Computed values

Compound & System & Method & Calculated electronic band gap [eV] \\
\hline
Ru2Ir & (0001) film, roughly 13 Å in thickness, a {111} face of the cubic parent, outermost ruthenium substituted with iron & PW91 & 0.0 \\